DFT results

Q: What does r²SCAN+D3(BJ) give for Pt2HfSe3Te3 (space group P3m1)?
A: The formation energy is -0.60 eV per atom.

Task: estimate the rSCAN result for Ba2ZnWO6 (space group Fm-3m) (remark: doubtful: it includes the strain energy of another functional's geometry).
Answer: formation energy -2.72 eV per atom

Q: What does RPA@r²SCAN give for NbPd intermetallic (space group P4/mmm)?
A: The formation energy is -0.34 eV per atom.

Q: What does TPSS give for Pb4SSe2Te (space group I-4m2) (remark: doubtful: it includes the strain energy of another functional's geometry)?
A: The formation energy is -0.51 eV per atom.

Q: What does rVV10 give for cadmium gold fluoride (CdAuF5) (space group P-1) (remark: doubtful: it includes the strain energy of another functional's geometry)?
A: The formation energy is -1.60 eV per atom.

Q: What does r²SCAN give for CuAgF2 (space group Pmma)?
A: The formation energy is -1.04 eV per atom.

Q: What does r²SCAN give for LuPdSn2 (space group P4/nmm)?
A: The formation energy is -0.64 eV per atom.

Q: What does HSE give for potassium niobium nitride (KNbN2) (space group Fd-3m) (remark: doubtful: two programs disagree under PBEsol)?
A: The formation energy is -0.82 eV per atom.

Q: What does PET-OMat-S (machine-learned potential) give for ZnCu2GeTe4 (space group I-42m)?
A: The formation energy is -0.19 eV per atom.

Task: estimate the AM05 result for Al5InP5Sb (space group Cm) (remark: doubtful: it includes the strain energy of another functional's geometry).
Answer: formation energy -0.37 eV per atom

Q: What does r²SCAN give for calcium iridium oxide (Ca6IrO) (space group P-31m)?
A: The formation energy is -0.75 eV per atom.

Task: estimate the MACE-MPA-0 (machine-learned potential) result for In2ZnPdIr2Nb3 (space group Amm2).
Answer: formation energy -0.34 eV per atom

Task: estimate the r²SCAN result for Ni2RhAl3 intermetallic (space group P3m1).
Answer: formation energy -0.33 eV per atom

Task: estimate the r²SCAN+D3(BJ) result for vanadium hafnium tantalum sulfide (VHfTaS6) (space group R-3) (R-3-type order, 0% pairs of dissimilar atoms).
Answer: formation energy -1.39 eV per atom

Task: estimate the HSE result for In2BiSe (space group Imma) (remark: doubtful: it includes the strain energy of another functional's geometry).
Answer: formation energy -0.19 eV per atom

Task: estimate the HSE result for MgTl2Br2Cl2 (space group I4/mmm).
Answer: formation energy -1.40 eV per atom

Q: What does GGA-PBEsol give for MgSbTe2Br (space group C2/m)?
A: The formation energy is -0.65 eV per atom.

Task: estimate the HSE result for tantalum niobium germanide (TaNbGe) (space group P-62m).
Answer: formation energy -0.38 eV per atom

Q: What does MACE-MPA-0 (machine-learned potential) give for Hf6Bi2P (space group P-62m)?
A: The formation energy is -0.48 eV per atom.

Task: estimate the HSE result for CsGaSe3 (space group Cc).
Answer: formation energy -0.91 eV per atom

Task: estimate the HSE result for strontium copper arsenide (SrCu6As2) (space group P4/mmm) (remark: doubtful: it includes the strain energy of another functional's geometry).
Answer: formation energy -0.34 eV per atom

Task: estimate the r²SCAN+rVV10 result for YNi7Al4 (space group Pm).
Answer: formation energy -0.44 eV per atom

Task: estimate the OFR2 result for MoPtTi intermetallic (space group Cmmm) (remark: doubtful: it includes the strain energy of another functional's geometry).
Answer: formation energy -0.44 eV per atom

Task: estimate the RPA@r²SCAN result for IrPt intermetallic (space group R-3m) (remark: doubtful: it includes the strain energy of another functional's geometry).
Answer: formation energy 0.07 eV per atom